First-principles data

| formula | system | functional | remark | result |
|---|---|---|---|---|
| clean C54-TiSi₂(001) | reaction C2H5O* → C2H4O + H* at a full inhibitor layer of ethanol (bound by EtOH → C2H5O* + H*; 5.1 per nm²), lateral cell area: 1.57 nm² | optB88-vdW//r2SCAN+rVV10 | r2SCAN+rVV10 missed its lab check on layers' densities and losses; the slab has a lower form | E_rxn, adsorbed final state 1.55 eV; reaction energy to the separated products 2.41 eV; energy cost of desorbing the volatile by-product 0.85 eV |
| OH-terminated hexagonal La₂O₃(0001) at a coverage of 10.0 OH nm⁻² | reaction O-H* + HfCp(NMe2)3 → O-Hf(C5H5)(NMe2)2* + HNMe2 (HfCp(NMe2)3 = (cyclopentadienyl)tris(dimethylamido)hafnium), 1.20 nm² periodic slab, gas held at 10 Pa | transition-state theory on HSE06-D3(BJ)//r2SCAN+rVV10 | r2SCAN+rVV10 missed its lab check on sticking probabilities; includes a rearrangement of the surface; the slab has a lower form; the surface has many forms, and lower ones may exist | lg(r_net / s⁻¹) per site, competing pathways excluded, T = 150 °C 4.1; lg(r_net / s⁻¹) per site, competing pathways excluded, T = 250 °C 4.1; lg(r_net / s⁻¹) per site, competing pathways excluded, T = 350 °C 4.0; lg(r_net / s⁻¹) per site, competing pathways excluded, T = 450 °C 3.4 |
| buckled-dimer p(2×2) phase of the clean (100) face of germanium | Si2H6 adsorbed, 1.28 nm² periodic slab, gas held at 10 Pa | transition-state theory on HSE06-D3(BJ)//r2SCAN+rVV10 | not checked against measurements | log10 of the equilibrium fractional coverage by the intact molecule at 250 °C, ignoring reactions -4.8 |
| bare (100) face of TiN | reaction GaCl3 → GaCl2* + Cl* at a full inhibitor layer of aniline (bound by aniline → C6H6N* + ½ H2; 4.5 per nm²), less one molecule per cell,, lateral cell area: 1.78 nm² | optB88-vdW//r2SCAN+rVV10 | not checked against measurements | ΔE, separated reactants → adsorbed products -2.60 eV |
| bare Cu(110) | reaction MoCl5 → MoCl5* (between the inhibitors) at a full inhibitor layer of aniline (bound by aniline → C6H6N* + ½ H2; 3.7 per nm²), 1.08 nm² cell | optB88-vdW//r2SCAN+rVV10 | not checked against measurements | ΔE, separated reactants → adsorbed products -1.20 eV |
| bare W(110) | reaction MoCp2H2 → C10H11Mo* + H* (by C-H scission; MoCp2H2 = bis(cyclopentadienyl)dihydridomolybdenum) at a full inhibitor layer of bis(dimethylamino)dimethylsilane (bound by SiMe2(NMe2)2 → SiC4H12N* + C2H6N*; 1.3 per nm²), 1.48 nm² cell, gas at 10 Pa | transition-state theory on optB88-vdW//r2SCAN+rVV10 | not checked against measurements; an unconfirmed saddle; assumes that the H is carried off; other bonds change too; the inhibitors move aside, over an unknown barrier; the top may be a constrained point on the way into the layer; with estimated vibrations | lg(r_net / s⁻¹) per site, competing pathways excluded, T = 150 °C -4.6; lg(r_net / s⁻¹) per site, competing pathways excluded, T = 250 °C -3.9; lg(r_net / s⁻¹) per site, competing pathways excluded, T = 350 °C -3.4 |
| a-HfO₂ slab with 6.7 surface OH per nm² | reaction [C6H5N]H* + LaCp3 → [C6H5N]La(C5H5)2* + CpH (LaCp3 = tris(cyclopentadienyl)lanthanum) at a full inhibitor layer of aniline (bound by aniline + OH* → C6H6N* + H2O; 4.2 per nm²), less one molecule per cell,, 1.19 nm² periodic slab, gas held at 10 Pa | transition-state theory on r2SCAN+rVV10 | not checked against measurements; one patch of a glass that a learned potential made; with estimated vibrations | Arrhenius activation energy for reaction from the adsorbed state (250 °C) 1.99 eV; log₁₀ of the Arrhenius prefactor for the surface reaction starting from the adsorbed state, in s⁻¹, at 250 °C 13.1; log10 of the rate constant from the adsorbed state in s⁻¹ at 250 °C -6.0; log10 of the reverse rate constant in s⁻¹ at 250 °C 10.5; log10 of the reactive uptake coefficient at 250 °C -15.1 |
| amorphous MoO3 with 4.1 OH per nm² (a model of molybdenum's native oxide) | reaction O-[C5H5N]* + MoO2Cl2 → O-MoOCl2(O[C5H5N])* at a full inhibitor layer of pyridine (bound by pyridine → C5H4N* + H*; 2.0 per nm²), less one molecule per cell,, 1.46 nm² cell, gas at 10 Pa | transition-state theory on HSE06-D3(BJ)//r2SCAN+rVV10 | not checked against measurements; a lower path may exist; a structure isn't fully relaxed; from a constrained structure, not a true saddle; its electronic state is in doubt; one patch of a glass that a learned potential made; the product can fall back, so it assumes a further step that takes 1 s; with estimated vibrations | lg(r_net / s⁻¹) per site, competing pathways excluded, T = 250 °C -18.8; lg(r_net / s⁻¹) per site, competing pathways excluded, T = 400 °C -15.5; lg(r_net / s⁻¹) per site, competing pathways excluded, T = 550 °C -15.1 |